Simulation summary

Tl<sub>2</sub>Te<sub>3</sub> (space group C2/c) | r2SCAN | bulk modulus B<sub>0</sub> 22 GPa
B2 ScCo | r2SCAN | bulk modulus B<sub>0</sub> 101 GPa
Zr<sub>2</sub>ZnC (space group P6<sub>3</sub>/mmc) | r2SCAN | bulk modulus B<sub>0</sub> 117 GPa
Zr<sub>2</sub>Se<sub>3</sub> (space group C2/m) | r2SCAN+rVV10 | bulk modulus B<sub>0</sub> 75 GPa
Rb<sub>2</sub>S<sub>3</sub> (space group Cmc2<sub>1</sub>) | r2SCAN+rVV10 | bulk modulus B<sub>0</sub> 19 GPa
ScCo<sub>3</sub>Al<sub>2</sub> (space group P-3m1) | r2SCAN | bulk modulus B<sub>0</sub> 134 GPa
LuSnSbO<sub>6</sub> (space group P312) | r2SCAN | bulk modulus B<sub>0</sub> 187 GPa
Ti<sub>3</sub>MoIr<sub>2</sub> (space group Cmmm) | r2SCAN | bulk modulus B<sub>0</sub> 228 GPa
CaMnGe (space group P4/nmm) | r2SCAN | bulk modulus B<sub>0</sub> 57 GPa
SnV<sub>6</sub>O<sub>12</sub> (space group P-1) | r2SCAN+U | bulk modulus B<sub>0</sub> 108 GPa
Li<sub>2</sub>SrSiSe<sub>4</sub> (space group I-42m) | r2SCAN | bulk modulus B<sub>0</sub> 39 GPa
Li<sub>8</sub>Sb<sub>2</sub>Te (space group Immm) | r2SCAN | bulk modulus B<sub>0</sub> 30 GPa
Ag2HfS3 (space group Cmce) | r2SCAN | bulk modulus B<sub>0</sub> 77 GPa
InAlO<sub>3</sub> (space group R3c) | r2SCAN | bulk modulus B<sub>0</sub> 191 GPa
Li<sub>3</sub>Al<sub>2</sub> (space group R-3m) | r2SCAN | bulk modulus B<sub>0</sub> 39 GPa
Gd<sub>2</sub>Ge<sub>2</sub>O<sub>7</sub> (space group P1) | r2SCAN | bulk modulus B<sub>0</sub> 121 GPa